Crystal, Symmetry, Case, Theory, Volume per atom [A^3/atom]
TaW₅Mo, Fmm2, -3% (001) biaxial strain, PBEsol, 15.3